## orthorhombic HgCdS<sub>2</sub> in Pmn2<sub>1</sub>, (0 1 0) surface, outermost layer half a layer of HgS, subsurface CdS, from the bulk band edges
HSE06 results
ionization energy: 6.83 eV

## orthorhombic bilayer strontium ruthenate in Ccce, (1 1 0) surface, outermost layer O (out of SrO<sub>2</sub>), subsurface SrO (out of SrO<sub>2</sub>) and O
r²SCAN results
local magnetic moment of the topmost Ru atoms: 1.08 μB

## Li2O in Pnma, S on O's site
r²SCAN with HSE06 band edges results
remark: further charges may be stable
PL FWHM (300 K, electron capture, initial charge +1): 0.75 eV

## yttrium ruthenate pyrochlore, (1 1 0) surface, outermost layer half a layer of YRu, subsurface 2 O, from the bulk band edges
HSE06 results
E<sub>vac</sub> − E<sub>CBM</sub>: 3.74 eV

## tetragonal CuBO<sub>2</sub> in I-42d, point defect V<sub>B</sub>
HSE06 results
triple acceptor level (-2/-3) above E<sub>v</sub>: 1.79 eV
triple acceptor level (-2/-3) below E<sub>c</sub>: 1.11 eV

## θ-Al2O3 in C2/m, Hf on Al's site
HSE06 results
remark: shallow levels aren't counted
highest thermodynamically stable charge state: 1 e
min. stable charge state: -1 e

## rutile titanium dioxide in P4<sub>2</sub>/mnm, Cu<sub>i</sub> diffusion, singly positive
r²SCAN results
E<sub>m</sub> along [0 0 1]: 0.07 eV
upper bound to the energy barrier for migration in three dimensions: 1.12 eV

## monoclinic HZO in Pc, W<sub>Hf</sub>–Sc<sub>Hf</sub>, ordered arrangement of the alloy atoms
HSE06 results
remark: some electrons of Sc_Hf–W_Hf(-4) may be the host's own
total magnetic moment in charge state -4: 1 μB

## triclinic RbTiBr<sub>3</sub> in P-1, (0 1 0) surface, outermost layer RbBr, subsurface 2 Br
r²SCAN+U+rVV10 results
local magnetic moment of the topmost Ti atoms: 1.57 μB

## tetragonal Er<sub>2</sub>Pd<sub>2</sub>In in P4/mbm, (1 0 0) surface, outermost layer half a layer of In, subsurface Pd
r²SCAN results
outward displacement of the outermost In atoms relative to the slab centre: -0.24 Å

## Cd<sub>0.367</sub>Mg<sub>0.633</sub>CN<sub>2</sub> in R-3m, random-alloy phase
r²SCAN results
average cadmium–nitrogen nearest-neighbour (NN) separation: 2.36 Å
average magnesium–nitrogen nearest-neighbour (NN) separation: 2.21 Å

## rhombohedral Ni<sub>4</sub>Al<sub>3</sub>Ge in R3, (11-20) surface, outermost layer half a layer of Al, subsurface Al and NiGe
r²SCAN results
work function: 4.28 eV